Computed values

When monoclinic Sn₃SSeTe (space group C2) is calculated with r²SCAN, the a-axis lattice constant is 7.446 Å, the length of lattice vector b is 13.23 Å, the cell parameter along the c axis is 4.244 Å, the theoretical density is 5.747 g/cc and the ⟨d<sub>NN</sub>⟩ is 2.866 Å.
We ran HSE06 on Np2Ni2In (space group P4/mbm) (+1.2% uniaxial strain along [110]) (remark: not the ground state) and found that its density of states within about 0.2 eV of the Fermi energy is 0.585 states/eV per atom, its spin polarization around the Fermi energy is 32.70 % and its highest spin magnetic moment among all atomic sites is 3.558 Bohr magnetons.
When cubic intermetallic Ta<sub>7</sub>Co (space group Im-3m, cubic) is calculated with PET-OMat-S (machine-learned potential) (remark: without LO-TO splitting), the top zone-centre optical mode is 179 cm^-1.
When cubic TiFeRhGe (titanium iron rhodium germanide) (space group F-43m, cubic) is calculated with GGA-PBEsol, the lowest q = 0 optical phonon frequency ν<sub>opt</sub> (minus sign if imaginary) is 183.2 cm^-1.